Computed values

| Compound | Space group | Case | Method | Remark | Result |
|---|---|---|---|---|---|
| V2Al3C4 | P63/mmc, no. 194 | - | DFT-PBE | - | largest on-site spin moment 0.000 Bohr magnetons |
| hcp Ir | - | biaxially strained by -2% in the (0001) plane | AM05+SOC | doubtful | average Fermi velocity 5.154 10⁵ m/s |
| AlCl3 | R-3, no. 148 | in the unit cell of FeCl3 | DFT (LDA) | - | harmonic average of the effective mass of holes over crystal directions 1.209 mₑ |
| ordered GaTe0.5S0.5 | P-6m2, no. 187 | - | hybrid DFT (HSE06) | - | calculated band-gap energy 0.68 eV |
| AgCuZrS3 | Cmcm, no. 63 | - | DFT-PBE | - | electron band mass 0.41 mₑ |
| MgPbO2 | P4mm | - | rev-vdW-DF2 | - | lattice parameter a 3.985 angstrom; unit-cell parameter c 13.36 angstrom; crystallographic density D_x 6.190 g/cm3; mean nearest-neighbour distance 2.144 angstrom |
| GeSi5C6 | P3m1, no. 156 | under uniaxial strain of -3% in the [11-20] direction | GFN1-xTB (tight binding) | - | harmonic average of the effective mass of holes over crystal directions 0.889 mₑ; energy relative to the unstrained structure 11.45 meV per atom; uniaxial tensile stress (negative in compression) -10.74 GPa |
| MgBe4Au3 | R3 | - | WC | - | N(E) within ~0.2 eV of E_F 0.192 states/eV per atom |